{"formula": "AgLiP2Sr2", "sg": "Pmmn", "xc": "GW (G0W0@r2SCAN)", "theoretical E_g [eV]": 1.57}